Q: What does HSE06 hybrid DFT give for the (11-20) surface of PdAuBi6 (R-3) (10.5 Å film)?
A: The calculated bandgap energy is 0.00 eV.

Q: What does r2SCAN meta-GGA give for Eu<sub>Sr</sub> in SrCa<sub>3</sub>Mg (Pm-3m) (site fraction 1/6)?
A: The DOS within ~0.4 eV of E<sub>F</sub> is 0.999 states/eV per atom, the spin polarisation in the vicinity of the Fermi level is 7.70 %, the total spin moment per cell is 5.322 μB and the largest atomic spin magnetic moment is 6.721 μB.

Task: estimate the DFT-LDA result for TaW (Fd-3m) (remark: doubtful: it includes the strain energy of another functional's geometry).
Answer: ΔH<sub>f</sub> -0.07 eV per atom

Q: What does GAM give for Ru<sub>2</sub>O<sub>5</sub> (C2/m)?
A: The DOS within ~0.4 eV of E<sub>F</sub> is 0.512 states/eV per atom.

Q: What does HSE06 hybrid DFT give for neutral V<sub>Sr</sub> in SrZnSbF (P4/nmm) (vs. pure elements, 32 atoms/cell) (remark: doubtful: it includes the strain energy of another functional's geometry)?
A: The formation enthalpy is 3.91 eV.

Q: What does PET-OMat-S (machine-learned potential) give for a (11-20)-oriented surface of Ti<sub>2</sub>InN (R-3m) (7.7 Å thick film)?
A: The surface energy γ is 1.72 J/m².

Task: estimate the HSE06 hybrid DFT result for Fe<sub>Ga</sub> in In<sub>3</sub>Ga<sub>2</sub>As<sub>3</sub>Sb<sub>2</sub> (F222) (site fraction 1/6).
Answer: calculated widest band gap in the vicinity of the Fermi level 0.288 eV, calculated HOMO-LUMO gap 0.288 eV, total spin moment per cell 5 μB and largest atomic spin magnetic moment 3.693 μB

Task: estimate the SOGGA result for neutral Mg<sub>Sc</sub> in SrMg<sub>2</sub>ScAu<sub>4</sub> (R-3m) (vs. pure elements, 32 atoms/cell).
Answer: formation enthalpy 0.73 eV

Task: estimate the DFT (PBEsol) result for the (100) surface of FeCoPtNi (I-4m2) (7.3 Å film).
Answer: surface energy γ 2.64 J/m²

Task: estimate the HSE06 hybrid DFT result for a (110)-oriented surface of Heusler Zr<sub>2</sub>TiAl (7.2 Å thick film) (remark: doubtful: it includes the strain energy of another functional's geometry).
Answer: surface energy γ 1.82 J/m²

Q: What does optB88-vdW give for neutral Pt<sub>Pd</sub> (site 3 of 5) in PtPd<sub>12</sub>Bi<sub>3</sub> (P4/mmm) (supercell size: 32 atoms)?
A: The DOS within ~0.4 eV of E<sub>F</sub> is 0.785 states/eV per atom.

Q: What does r2SCAN meta-GGA give for CsKTeCl<sub>4</sub>I<sub>2</sub> (I-4m2)?
A: The E<sub>onset</sub> (α = 10 μm⁻¹) is 2.333 eV, the reflectance (589 nm) is 21.47 %, the RI at 589 nm is 2.727, the k at 589 nm is 0.006 and the RI at 193 nm is 1.376.

Q: What does r2SCAN meta-GGA give for a (11-20)-oriented surface of CsLiZrF<sub>6</sub> (P312) (8.2 Å thick film)?
A: The surface energy γ is 0.61 J/m².

Task: estimate the HSE06 hybrid DFT result for a (110) slab of HfAu<sub>2</sub>Zn (about 9 Å thick, with scandium in place of the outermost hafnium) (remark: doubtful).
Answer: DOS within ~0.2 eV of E<sub>F</sub> 0.453 states/eV per atom

Q: What does r²SCAN+rVV10 give for CsAgPbF<sub>6</sub> (P312)?
A: The ΔH<sub>f</sub> is -2.17 eV per atom.

Q: What does vdW-DF2 give for a 2D sheet of NiC<sub>4</sub>N<sub>2</sub>H<sub>8</sub>O<sub>4</sub> (C2/m) (thickness 1 layer)?
A: The electron affinity χ is 3.61 eV.

Task: estimate the BEEF-vdW result for Bi<sub>Hf</sub> in HfNb<sub>4</sub>MoN<sub>6</sub> (R3) (site fraction 1/4).
Answer: DOS within ~0.4 eV of E<sub>F</sub> 0.229 states/eV per atom

Q: What does r2SCAN meta-GGA give for neutral V<sub>Ca</sub> in CaPtP (P-3m1) (supercell size: 54 atoms)?
A: The DOS within ~0.4 eV of E<sub>F</sub> is 0.459 states/eV per atom.

Task: estimate the DFT (PBEsol) result for a (110)-oriented surface of Mg<sub>4</sub>In<sub>5</sub>Ga (P4/mmm) (9.1 Å thick film).
Answer: WF 4.03 eV

Q: What does DFT-LDA give for a (001) slab of TiTaSn (film thickness ~7 Å)?
A: The WF is 4.11 eV.

Task: estimate the DFT-LDA result for Zn<sub>Li</sub> in CsLiHgSe<sub>2</sub> (I-4m2) (site fraction 1/5) (remark: doubtful: it includes the strain energy of another functional's geometry).
Answer: ΔE<sub>sub</sub> 2.20 eV

Task: estimate the rVV10 result for CrCl<sub>2</sub>I (Cmcm) (remark: not the ground state; doubtful).
Answer: electron effective mass 0.45 m0

Task: estimate the HSE06 hybrid DFT result for a (110)-oriented surface of vanadium(IV) oxide (Cmcm) (9.3 Å thick film).
Answer: electron affinity χ 3.59 eV

Q: What does N12 give for Au<sub>Ta</sub> (site 1 of 2) in 4Hb-tantalum(IV) sulfide (P6<sub>3</sub>/mmc) (site fraction 1/12) (remark: doubtful: it includes the strain energy of another functional's geometry)?
A: The ΔE<sub>sub</sub> is 5.01 eV.